Calculated properties

1. Ta3NbN4O4 [Cm], -1% biaxial strain in the (100) plane: DFT (PBE) hole effective mass mh* harmonically averaged over directions 1.176 m_e, strain energy Es 2.930 meV per atom, half-trace of the in-plane stress tensor (compression negative) -3.260 GPa
2. WHf3O8 [Cmmm]: RPBE volume per atom 12.7 Å³ per atom
3. MgFe3Cr8O16 [P-4m2]: DFT (r2SCAN) largest single-site spin moment (m_max) 3.590 Bohr magnetons
4. Tl3Al [P-6m2], external pressure of 0.5 GPa: DFT (PBE) lattice parameter a 3.414 Å, c-axis lattice parameter 10.95 Å, crystallographic density Dx 9.621 g/cm3, average nearest-neighbour interatomic distance 3.194 Å, shortest Tl nearest-neighbour distance 3.121 Å, maximum first-shell Tl–neighbour separation r_max 3.634 Å
5. ordered Ge1.5Si1.5N4 [C2], (001) plane strained biaxially by +0.8%: SevenNet-0 (machine-learned potential) strain energy Es 1.894 meV per atom, half-trace of the in-plane stress tensor (compression negative) 3.535 GPa
6. MnCoSn2O6 [R3], -3% biaxial strain in the (0001) plane: DFT (PBE) (remark: not the ground state) net magnetization 0.79 μB/atom
7. HfSiC2 [P3m1], P3m1 site ordering, fraction of unlike pairs = 12%: DFT (LDA) (remark: doubtful: it includes the strain energy of another functional's geometry) E − E(P3m1 order, 25% unlike pairs) -32.03 meV per atom
8. wurtzite MgS [P63mc], +0.8% biaxial strain in the (0001) plane: DFT (PBEsol) strain energy Es 0.748 meV per atom, half-trace of the in-plane stress tensor (compression negative) 0.666 GPa
9. GeSi2N4 [P2_1/m], +2.4% axial strain along [001] at fixed cross-section: DFT (PBE) electron effective mass 0.42 m_e
10. ordered Si0.5Sn0.5 [P3m1]: DFT (LDA) density of electronic states g(E) within roughly 0.2 eV on either side of the Fermi level 0.167 states/eV per atom
11. LiBiZr2O6 [P4/mmm]: HSE03 calculated bandgap energy 2.84 eV
12. ordered W0.75Mo0.25O3 [P4/mmm]: DFT (LDA) calculated minimum direct band gap 0.254 eV